r²SCAN + T-matrix and Boltzmann transport run on GaAs, chromium at an interstitial site (Cr_i), charge +1, 5 unpaired electrons, no free-carrier scattering, 1e20 defects/cm³ (remark: this method missed its lab check on dopants that give free carriers; the defect's scattering is probably a little low; leaves out scattering by the defect's spin or reorientation) finished: mean phonon-defect scattering rate from the force-constant change alone (0.5 THz) = 0.023 ns⁻¹, mean phonon-defect scattering rate from the force-constant change alone (1 THz) = 0.46 ns⁻¹, mean phonon-defect scattering rate from the force-constant change alone (1.5 THz) = 4.3 ns⁻¹, mean phonon-defect scattering rate from the force-constant change alone (2 THz) = 40 ns⁻¹, mean phonon-defect scattering rate from the force-constant change alone (3 THz) = 27 ns⁻¹, mean phonon-defect scattering rate from the force-constant change alone (4 THz) = 27 ns⁻¹
r²SCAN + transition-state theory run on H interstitial in amorphous In-Al-O (In:Al = 2:1), mean over sites (remark: a learned potential made the glass; not checked against measurements; in r2SCAN it would probably ionise first at some sites) finished: log10 of the lowest-barrier hop's rate per second (charge -1, H moves among the metals, at 100 °C) = 2.5, log10 of the lowest-barrier hop's rate per second (charge -1, H moves among the metals, at 250 °C) = 5.5, log10 of the lowest-barrier hop's rate per second (charge -1, H moves among the metals, at 400 °C) = 7.2
dielectric-dependent r²SCAN hybrid on r²SCAN geometries run on SiC (F-43m, No. 216), substitutional V on the Si site at the Si-core 30° Shockley partial, Burgers vector 1/6⟨112⟩, line along ⟨110⟩, glide plane (111), core structure: glide set, with its core atoms paired along the line, one defect per 12.3 Å of line (remark: the same calculation in r2SCAN missed its lab check in Si) finished: binding energy to the dislocation (positive if they attract, Fermi level at mid-gap, charge 0 at the core and +1 in the bulk) = 0.69 eV
r²SCAN+rVV10 on rescaled r²SCAN geometries run on TiAl (P4/mmm), Ar migration by the interstitial mechanism (remark: not checked against measurements; run without spin, though r2SCAN would give the crystal moments; reaching this path from the most stable site may cost more) finished: migration barrier for diffusion within the (001) plane (without zero-point energy) = 1.20 eV, migration barrier for diffusion within the (001) plane (with zero-point energy from r2SCAN) = 1.18 eV
rev-vdW-DF2 run on HCOOH adsorbed on Mo(110) with a precoverage of 1.7 C6H6 nm⁻², 1.75 nm² cell finished: shortest bond from adsorbate O to surface Mo = 2.17 Å, shortest bond from adsorbate C to surface Mo = 2.20 Å, longest O-C bond length within the adsorbate = 1.48 Å, C-H bond length within the adsorbate = 1.11 Å, O-H bond length within the adsorbate = 0.98 Å
transition-state theory on PBEsol with r²SCAN+rVV10's prefactor run on a single Cr adatom at a close-packed step of Ir(100) (remark: the same calculation in r2SCAN+rVV10 missed its lab check on barriers; the prefactor is assumed, and may be tenfold off) finished: rate per path of descending the step by exchange (25 °C) = 2e-09 s⁻¹, rate per path of descending the step by exchange (100 °C) = 3.8e-05 s⁻¹, rate per path of descending the step by exchange (250 °C) = 3.0 s⁻¹, rate per path of descending the step by exchange (400 °C) = 1500 s⁻¹
PBEsol ΔSCF on r²SCAN+rVV10 geometries run on bare Cu(111) slab, Cl atom (bonded to 3 Cu of the surface) of the adsorbed product of the step TaCl5 → TaCl4* + Cl*, coverage 1.14 per nm² (remark: its lab check passed, but had no case like this; the product may have lower forms) finished: core-level Cl 2p3/2 binding energy (from the Fermi level, calibrated to one measured line) = 198.37 eV
LAK on r²SCAN geometries run on amorphous mixed oxide of indium, gallium and zinc in the atomic proportions 2:1:1, Ga atom (bonded to 4 O; 3.53 Å from the defect) at an O vacancy with one H 2.1 Å away (charge -1; as H on metal; the missing O was bonded to 2 Ga and 1 Zn; the metals nearest to the vacant site are Ga at 1.6 Å, Zn at 1.9 Å, Ga at 1.9 Å, Ga at 2.7 Å and Zn at 3.4 Å) (remark: such values missed their lab check; a learned potential made the glass; it may ionize in a larger cell; metals trap two of the electrons, and in HSE06 such forms are almost never as stable as charge +1; the sign means little, as η is near 1) finished: quadrupole coupling C_Q of ⁷¹Ga = -4.7 MHz
HSE06 hybrid DFT run on α-Al2O3, gold at an interstitial site (Au_i), charge 0, spin 1/2, about C1 symmetry, nucleus: O with 4 Al at 1.84 to 2.10 Å, 2.68 Å from the atom with the most spin (remark: this charge is never the stable one) finished: principal ¹⁷O hyperfine value (smallest in size) = -45.9 MHz, principal ¹⁷O hyperfine value (middle in size) = -46.0 MHz, principal ¹⁷O hyperfine value (largest in size) = -57.9 MHz, core-polarization part of the isotropic ¹⁷O hyperfine coupling = 2.12 MHz
r2SCAN meta-GGA run on Zr-doped GaN (P63mc, 6.25% of Ga sites substituted, 2.7×10²¹ cm⁻³), periodic array of neutral dopants, at the undoped r2SCAN lattice, no spin-orbit coupling (remark: not checked against measurements; dopant states pin the Fermi level, so the carrier count is an estimate) finished: mean energy of the third-lowest majority-spin Zr d level in the conduction band (above the valence band edge) = 4.66 eV, bottom of the third-lowest majority-spin Zr d level in the conduction band (above the valence band edge) = 3.88 eV, top of the third-lowest majority-spin Zr d level in the conduction band (above the valence band edge) = 5.54 eV, filling of the third-lowest majority-spin Zr d level in the conduction band = 2 %, share on Zr of the third-lowest majority-spin Zr d level in the conduction band = 48 %
r2SCAN meta-GGA run on amorphous mixed oxide of indium, gallium and zinc in the atomic proportions 4:1:1, O atom (bonded to 1 In, 1 Ga and 1 Zn; 3.51 Å from the defect) at an O vacancy (charge +2; the missing O was bonded to 2 In and 1 Ga; nearest metals In at 2.5 Å, Ga at 2.6 Å, In at 2.6 Å, In at 3.2 Å and In at 3.5 Å) (remark: not checked against measurements; a learned potential made the glass; without the cell's charged background, about 0.2 eV higher per unit of positive charge; with the core hole its sign may differ) finished: initial-state O 1s binding-energy shift (relative to its element's mean in the defect-free film) = 0.03 eV, initial-state O 1s binding-energy shift (relative to the same atom without the defect) = 0.38 eV
HISS run on zinc-blende ZnSe (F-43m), vacancy of Se, net spin 1 μB at charge +1 and 0 μB at charge 0 (remark: one charge is never the lowest (negative U); one vibration describes it poorly; such barriers missed their lab check, and real ones can be far lower) finished: classical capture barrier from the configuration-coordinate curves (electron capture at charge +1) = 0.03 eV, Marcus capture barrier (electron capture at charge +1) = 0.00 eV, classical capture barrier from the configuration-coordinate curves (hole capture at charge 0) = 0.00 eV, Marcus capture barrier (hole capture at charge 0) = 0.00 eV